Simulation summary

Within r2SCAN, Al1 Mn1 Pt2 [No. 123] is found to have a states at the Fermi level per eV per atom of its element (Pt 5d) of 0.12, a states at the Fermi level per eV per atom of its element (Mn 3d) of 0.15 and a states at the Fermi level per eV per atom of its element (Al 3p) of 0.16.
phospham [No. 13] was studied in r2SCAN, where its mean Bader charge (P) equals 3.69 e, its mean Bader charge (N) equals -2.08 e and its mean Bader charge (H) equals 0.47 e.
Ga1 O8 Rb1 Se2 [No. 12] was studied in r2SCAN, where its mean Bader basin volume (Rb) equals 26.5 Å³, its mean Bader basin volume (Ga) equals 6.8 Å³, its mean Bader basin volume (Se) equals 8.3 Å³ and its mean Bader basin volume (O) equals 15.8 Å³.
Rh5Zn2SnB2 [P4/mbm] was studied in r2SCAN, where its permittivity at 633 nm (ε1) equals 3.1 and its permittivity at 633 nm (ε2) equals 20.
Fe1 Mo1 Sb1 [No. 216] was studied in r2SCAN, where its states at the Fermi level per eV per atom of its element (Mo 4d) equals 1.16, its states at the Fermi level per eV per atom of its element (Fe 3d) equals 0.97, its states at the Fermi level per eV per atom of its element (Sb 5s) equals 0.013 and its states at the Fermi level per eV per atom of its element (Sb 5p) equals 0.12.
Sc3 Zn8 [No. 71] was studied in r2SCAN, where its volume equals 16.6 Å³/atom.
Ru1 Sc3 [No. 71] was studied in r2SCAN, where its nearest neighbours (Sc–Ru) equals 2.62 Å.
Within r2SCAN, YHPo [P-6m2] is found to have a distance to the next valence band of 0.10 eV.
Rb3LiHg2F9 [P-3m1] was studied in r2SCAN, where its states at the Fermi level equals 0.16 per eV per atom.
Within r2SCAN, Au3 Ga2 Mg2 [No. 12] is found to have a mean Bader charge (Mg) of 1.59 e, a mean Bader charge (Au) of -1.31 e and a mean Bader charge (Ga) of 0.37 e.
Ca2 Lu1 O6 Ru1 [No. 14] was studied in HSE06, where its calculated band gap equals 2.45 eV.
As2 Mo1 Sc6 [No. 189] was studied in r2SCAN, where its wavelength (dip in reflectance) equals 430 nm and its reflectance (dip in reflectance) equals 38 %.